First-principles data

Within r2SCAN meta-GGA, N-site Bi (Bi_N) in tetragonal dititanium nitride (P42/mnm, no. 136) is found to have a μ(Bi) of 0 μ_B, a defect relaxation volume of 32.8 Å3 and a nearest Bi–Ti separation of 2.43 Å.